When WMoCrN3 in R32 is calculated with PBEsol, the mean atomic volume is 9.4 A^3/atom.
We ran PBE on NbSiC$_2$ in P$\bar{4}$m2 (Pm configuration, 67% heteroatomic pairs) and found that its relative energy E$_{rel}$ (reference: R3m ordering) is 112.8 meV/atom.
When NaCuAs in P6$_3$/mmc is calculated with SevenNet-l3i5 (machine-learned potential) (remark: without LO-TO splitting), the ω$_{max}$(Γ) is 231 cm-1.
When Ni20Sn3C6 in Fm-3m is calculated with PBE, the mean atomic volume is 10.2 A^3/atom.
We ran r2SCAN on TlNiAlF$_6$ in P$\bar{3}$1c and found that its net magnetization is 0.22 Bohr magnetons per atom.
We ran HSE06@PBE on GaAl5As6 in Pmm2 and found that its computed E$_g$^dir is 2.068 eV.
We ran PBEsol on ordered Sn$_{0.5}$Si$_{0.5}$O$_2$ in Cmmm (keeping the GeSiO$_4$ lattice) and found that its computed E$_g$^dir is 3.906 eV.
We ran PBEsol on a free-standing 2D crystal of GeSb$_2$Se$_4$ (remark: doubtful) and found that its ionization energy is 5.55 eV.
We ran LDA (VWN) on PbSe in Pm$\bar{3}$m (remark: doubtful) and found that its mean density of states in a window of roughly ±0.4 eV centred on E$_F$ is 0.390 states/eV per atom.
When ordered MnGa$_{0.5}$Al$_{0.5}$ in Pmmm (ferromagnetic order) is calculated with LDA, the net magnetization is 1.16 Bohr magnetons per atom.
When ordered Li$_{0.5}$Na$_{0.5}$O in P4/mmm is calculated with PBEsol (remark: doubtful: the cell is unstable against strain in DFT), the C$_{11}$ is 63.47 GPa, the C$_{12}$ is 90.89 GPa, the C$_{13}$ is 22.48 GPa, the C$_{33}$ is 132.9 GPa and the C$_{44}$ is -17.70 GPa.
When W$_2$Mo$_2$S$_3$Se$_5$ in P3m1 is calculated with PET-OMAD-S+D3(BJ) (machine-learned potential), the mean atomic volume is 17.8 A^3/atom.